B20 CoSi [P213] by PBEsol → cell volume per atom 11 Å3/atom